Simulation summary

low-density amorphous structure of InGaZnO<sub>4</sub> at 5.53 grams per cubic centimetre, Zn atom (bonded to 4 O; 3.75 Å from the defect) at an O vacancy holding one H (charge -1; as H on metal; the missing O was bonded to 2 In and 1 Ga; nearest metals In at 1.9 Å, Ga at 1.9 Å, In at 2.1 Å, Zn at 3.9 Å and Zn at 3.9 Å)
functional: r²SCAN
remark: such values missed their lab check; a learned potential made the glass; metals trap two of the electrons, and in HSE06 such forms are almost never as stable as charge +1
⁶⁷Zn quadrupolar coupling constant C_Q: -26.3 MHz
EFG tensor asymmetry: 0.17